With r2SCAN meta-GGA, we obtain for CaSc2HfO6 (P-6m2) a median of the optical transition energies of 7.682 eV.

With DFT (PBEsol), we obtain for gamma-germanium nitride ((110) biaxial strain, ε = -0.8%) a median of the optical transition energies of 7.702 eV, an E(ε) − E(0) of 2.422 meV atom⁻¹ and a mean in-plane normal stress in the tension-positive convention of -4.561 GPa.

With DFT (PBEsol), we obtain for Sr₃MoO₆ (C2/m, No. 12) (external pressure of 20 GPa) a median of the optical transition energies of 8.083 eV.

Calculations on beta-gallium selenide (-1% uniaxial deformation along [0001]) with r2SCAN+D3(BJ) yield a median of the optical transition energies of 5.109 eV, an E(ε) − E(0) of 0.480 meV atom⁻¹ and a uniaxial stress (tension positive) of -0.484 GPa.